When tetragonal Hf4NbC4 (I4/m) is calculated with OFR2, the DOS near E_F (about ±0.2 eV) is 0.429 states/eV per atom.

We ran PET-OMat-S (machine-learned potential) on cubic Cu4As6N12O (I-43m) (at 12 GPa) and found that its volume per atom is 12.1 A^3/atom.

When rhombohedral Hf2V3Rh (R-3m) (+1% biaxial strain in the (0001) plane) is calculated with PET-OMAD-S (machine-learned potential), the elastic strain energy is 2.022 meV atom⁻¹ and the average of the two in-plane principal stresses (tension taken as positive) is 1.952 GPa.

When hexagonal BiF3 (P6_3/mmc) (at 10 GPa) is calculated with r²SCAN, the energy at which optical absorption first reaches 10 per micrometre is 6.158 eV, the reflectivity R(λ = 589 nm) is 10.14 %, the optical constant n at 589 nm is 1.935, the imaginary refractive index (589 nm) is 0.000 and the imaginary refractive index (193 nm) is 0.783. As measured, BiF3 (cubic, Fm-3m) at ambient pressure has a refractive index of 1.74 (at 589 nm).

We ran rVV10 on monoclinic W2N3Cl3 (Pm) and found that its lowest zone-center optical phonon frequency (negative if imaginary) is -102.2 cm-1.

When orthorhombic C2Si3 (Imma) is calculated with GGA-PBEsol, the formation energy is 0.37 eV/atom.

We ran M05-2X on monoclinic Mo3S4Se2 (Cm) (+3% biaxial strain in the (001) plane) and found that its calculated E_g^dir is 4.108 eV.

We ran GGA-PBEsol on delta-MoN (P6_3mc) and found that its DOS near E_F (about ±0.4 eV) is 0.407 states/eV per atom.

When monoclinic C6H2F4O2 (P2_1/c) (+3% biaxial strain in the (010) plane) is calculated with r2SCAN+D3(BJ), the elastic strain energy is 1.836 meV atom⁻¹ and the average of the two in-plane principal stresses (tension taken as positive) is 0.912 GPa.

We ran r2SCAN+D3(BJ)-ATM+SOC on C4H20B4F2N2O6 (P-1) (at 3 GPa) (remark: doubtful) and found that its directionally averaged hole effective mass (harmonic mean) is 5.603 m₀.

We ran LDA on trigonal InGeTe3 (P-31m) and found that its calculated E_g^dir is 0.502 eV.

When MoIr3 (P63/mmc) (-1.5% biaxial strain in the (0001) plane, other dimensions held) is calculated with MS2 (remark: doubtful: the average over energy may be far from the value at the Fermi level itself, and can even change the other way), the DOS near E_F (about ±0.2 eV) is 0.555 states/eV per atom.

We ran GGA-PBEsol on rhombohedral TcCuF6 (R-3) (on the lattice of TcAgF6) (remark: doubtful: the average over energy may be far from the value at the Fermi level itself, and can even change the other way) and found that its DOS near E_F (about ±0.2 eV) is 1.846 states/eV per atom.

When monoclinic Ba2HfSe4 (P2_1/m) is calculated with r²SCAN, the volume per atom is 33.8 A^3/atom.

We ran MS0 on rhombohedral In7P4As3 (R3m) (R3m order with 29% unlike pairs) and found that its directionally averaged hole effective mass (harmonic mean) is 0.093 m₀.

We ran MS2 on AlAuB4 (P6/mmm) and found that its volume per atom is 9.4 A^3/atom.

We ran r²SCAN on tetragonal LiZrCoPb (P4_222) and found that its formation energy is -0.11 eV/atom.

When W2Co3NiSi6 (R3m) is calculated with revTPSS, the calculated bandgap is 0.00 eV.

We ran GGA-PBEsol on rhombohedral Ba2TlNbO6 (R-3) and found that its volume per atom is 14.7 A^3/atom.

We ran GW (G₀W₀@HSE06) on MgPbSnS3 (P3m1) and found that its calculated E_g^dir is 1.077 eV.

We ran PET-OMat-S (machine-learned potential) on monoclinic InB3P3As (Cm) (+1% biaxial strain in the (001) plane, other dimensions held) and found that its elastic strain energy is 2.479 meV atom⁻¹ and its average of the two in-plane principal stresses (tension taken as positive) is 2.473 GPa.

When Mg6Te5Se (C2/m) is calculated with r²SCAN, the bulk modulus K is 52 GPa.

When triclinic AgAu3Hg4S4 (P-1) (+3% biaxial strain in the (100) plane, other dimensions held) is calculated with HSE, the calculated E_g^dir is 1.956 eV, the elastic strain energy is 6.933 meV atom⁻¹ and the average of the two in-plane principal stresses (tension taken as positive) is 1.259 GPa.

We ran GGA-PBEsol on monoclinic SrPtSbAs (Cm) and found that its calculated bandgap is 0.00 eV.

We ran HSE06+D3(BJ) on SbS2 (C2/m) (+3% biaxial strain in the (001) plane) and found that its calculated E_g^dir is 1.691 eV.

We ran HISS on orthorhombic Lu2NiO4 (Fmmm) and found that its calculated bandgap is 3.73 eV.

When Li2ThBi2 (P-3m1) is calculated with HSE, the elastic stiffness coefficient c33 is 65.71 GPa, the elastic stiffness coefficient c44 is 21.50 GPa, the Poisson's ratio (Hill) is 0.243, the isotropic aggregate V_P is 3.050 km s⁻¹, the polycrystalline transverse sound velocity is 1.776 km s⁻¹ and the Debye temperature Θ_D from the average sound velocity is 192.7 K.

When hexagonal CmCl3 (P6_3/m) (+1.2% shear strain between [11-20] and [1-100]) is calculated with r2SCANh, the largest local magnetic moment (spin contribution) is 6.558 μB.

When tetragonal V2Ru (I4/mmm) is calculated with rMS-RPBEl, the DOS near E_F (about ±0.2 eV) is 0.714 states/eV per atom and the average v_F is 4.187 10⁵ m/s.

When rhombohedral Sr3Bi2 (R-3) is calculated with PET-MAD-S 1.6 (machine-learned potential), the volume per atom is 40.6 A^3/atom.

We ran r2SCAN+D3(BJ) on monoclinic In2Ga2SSe3 (Pm) (-3.6% biaxial strain in the (001) plane) and found that its volume per atom is 24.8 A^3/atom.

We ran GGA-PBEsol on monoclinic AgInSn (C2/m) (+2% uniaxial strain along [001], other dimensions held) and found that its calculated bandgap is 0.00 eV.